First-principles data

a-InGaZnO4 obtained at a quenching rate of 3 K ps⁻¹, O atom (bonded to 3 In and 1 Zn at 1.97 to 2.29 Å), quenched structure 4, no defects by r²SCAN (remark: such values missed their lab check; a learned potential made the glass) → NQCC C_Q for ¹⁷O -1.57 MHz, EFG asymmetry parameter η 0.75
amorphous In-Zn oxide (In:Zn = 1:5), O atom (bonded to 1 In and 3 Zn; 3.10 Å from the defect) at an O vacancy holding two H (charge +2; as one H on metal and a hydroxyl; the missing O was bonded to 3 In; nearest metals In at 2.1 Å, In at 2.2 Å, In at 2.9 Å, Zn at 3.5 Å and In at 3.6 Å) by r²SCAN (remark: such values missed their lab check; a learned potential made the glass) → NQCC C_Q for ¹⁷O 1.80 MHz, EFG asymmetry parameter η 0.70
amorphous In-Ga-Zn oxide (In:Ga:Zn = 2:1:3), O atom (bonded to 2 In and 1 Zn; 3.30 Å from the defect) at interstitial H (charge +1; as a hydroxyl; nearest metals In at 2.3 Å, Zn at 2.5 Å, In at 2.6 Å, Zn at 3.0 Å and In at 3.1 Å) by LAK on r2SCAN geometries (remark: such values missed their lab check; a learned potential made the glass) → NQCC C_Q for ¹⁷O 3.35 MHz
In-Ga-Zn oxide (amorphous, 3:1:2 metal atomic ratio), O atom (bonded to 1 In, 1 Ga and 1 Zn; 3.45 Å from the defect) at interstitial H (charge +1; as a hydroxyl; nearest metals Zn at 2.4 Å, In at 2.5 Å, In at 2.7 Å, Ga at 3.0 Å and In at 3.0 Å) by HSE06 on r2SCAN geometries (remark: such values missed their lab check; a learned potential made the glass) → NQCC C_Q for ¹⁷O 5.38 MHz
amorphous In-Ga oxide (In:Ga = 1:5), O atom (bonded to 1 In and 2 Ga; 3.41 Å from the defect) at an O vacancy holding two H (charge +2; as one H on metal and a hydroxyl; the missing O was bonded to 3 Ga; nearest metals Ga at 2.0 Å, Ga at 2.2 Å, Ga at 2.6 Å, Ga at 3.2 Å and Ga at 3.4 Å) by LAK on r2SCAN geometries (remark: such values missed their lab check; a learned potential made the glass) → NQCC C_Q for ¹⁷O 5.48 MHz
amorphous In-Ga-Zn oxide (In:Ga:Zn = 3:2:1), O atom (bonded to 4 In at 2.13 to 2.29 Å), defect-free, quenched sample 2 by r2SCAN with semicore states (remark: such values missed their lab check; a learned potential made the glass) → NQCC C_Q for ¹⁷O 2.93 MHz
In-Ga-Zn oxide (amorphous, 1:1:4 metal atomic ratio), O atom (bonded to 4 Zn; 3.74 Å from the defect) at an O vacancy (charge +2; the missing O was bonded to 2 Ga and 1 Zn; nearest metals Zn at 2.6 Å, Ga at 3.0 Å, Zn at 3.1 Å, Ga at 3.1 Å and In at 3.1 Å) by r²SCAN (remark: such values missed their lab check; a learned potential made the glass; includes a lasting rearrangement of the glass) → NQCC C_Q for ¹⁷O 1.56 MHz, EFG asymmetry parameter η 0.83
amorphous indium zinc oxide with an atomic In:Zn ratio of 1:1, O atom (bonded to 1 In and 3 Zn at 1.93 to 2.17 Å), quenched structure 3, no defects by r2SCAN with semicore states (remark: such values missed their lab check; a learned potential made the glass; the sign means little, as η is near 1) → NQCC C_Q for ¹⁷O -2.76 MHz
amorphous gallium zinc oxide with an atomic Ga:Zn ratio of 1:2, O atom (bonded to 2 Ga and 1 Zn at 1.86 to 2.00 Å), quenched structure 1, no defects by r²SCAN (remark: such values missed their lab check; a learned potential made the glass) → NQCC C_Q for ¹⁷O 5.01 MHz, EFG asymmetry parameter η 0.42
In-Ga-Zn oxide (amorphous, 2:1:1 metal atomic ratio), O atom (bonded to 4 In; 3.76 Å from the defect) at interstitial H (charge +1; as a hydroxyl; nearest metals Zn at 2.5 Å, In at 2.7 Å, In at 2.8 Å, In at 3.2 Å and In at 3.2 Å) by r²SCAN (remark: such values missed their lab check; a learned potential made the glass) → NQCC C_Q for ¹⁷O 3.59 MHz, EFG asymmetry parameter η 0.50
In-Ga-Zn oxide (amorphous, 2:3:1 metal atomic ratio), O atom (bonded to 3 Ga; 2.75 Å from the defect) at an O vacancy (charge 0; the missing O was bonded to 1 In and 2 Ga; nearest metals In at 1.4 Å, Ga at 2.0 Å, Ga at 2.5 Å, Zn at 3.5 Å and Ga at 3.5 Å) by HSE06 on r2SCAN geometries (remark: such values missed their lab check; a learned potential made the glass) → NQCC C_Q for ¹⁷O 5.51 MHz
In-Ga-Zn oxide (amorphous, 1:4:1 metal atomic ratio), O atom (bonded to 1 In and 2 Ga; 3.04 Å from the defect) at an O vacancy (charge +2; the missing O was bonded to 1 In and 2 Ga; nearest metals Ga at 2.6 Å, In at 2.7 Å, Ga at 3.1 Å, Ga at 3.3 Å and Zn at 3.4 Å) by r²SCAN (remark: such values missed their lab check; a learned potential made the glass; includes a lasting rearrangement of the glass) → NQCC C_Q for ¹⁷O 3.40 MHz, EFG asymmetry parameter η 0.88
In-Ga-Zn oxide (amorphous, 3:1:1 metal atomic ratio), O atom (bonded to 3 In at 2.12 to 2.15 Å), quenched structure 3, no defects by r2SCAN with semicore states (remark: such values missed their lab check; a learned potential made the glass) → NQCC C_Q for ¹⁷O 4.64 MHz
In-Ga-Zn oxide (amorphous, 5:1:6 metal atomic ratio), O atom (bonded to 2 In and 2 Zn at 1.90 to 2.24 Å), quenched structure 4, no defects by r²SCAN (remark: such values missed their lab check; a learned potential made the glass) → NQCC C_Q for ¹⁷O 3.94 MHz, EFG asymmetry parameter η 0.79
amorphous gallium zinc oxide with an atomic Ga:Zn ratio of 1:1, O atom (neighbours Ga at 1.86 Å (which has 5 O), Zn at 1.93 Å (4 O), Zn at 1.95 Å (5 O); 3.22 Å from the defect) at an O vacancy (charge +2; the missing O was bonded to 1 Ga and 3 Zn; nearest metals Ga at 2.5 Å, Zn at 2.6 Å, Zn at 2.7 Å, Zn at 2.8 Å and Ga at 3.6 Å) by HSE06 on r2SCAN geometries (remark: such values missed their lab check; a learned potential made the glass; includes a lasting rearrangement of the glass) → NQCC C_Q for ¹⁷O -2.92 MHz, EFG asymmetry parameter η 0.40
amorphous In-Ga-Zn oxide (In:Ga:Zn = 4:1:1), O atom (bonded to 3 In and 1 Ga; 3.75 Å from the defect) at an O vacancy holding one H (charge -1; as H on metal; the missing O was bonded to 2 In, 1 Ga and 1 Zn; nearest metals Zn at 1.8 Å, In at 1.8 Å, Zn at 2.5 Å, In at 2.7 Å and In at 3.5 Å) by LAK on r2SCAN geometries (remark: such values missed their lab check; a learned potential made the glass; it may ionize in a larger cell; metals trap two of the electrons, and in HSE06 such forms are almost never as stable as charge +1) → NQCC C_Q for ¹⁷O -3.11 MHz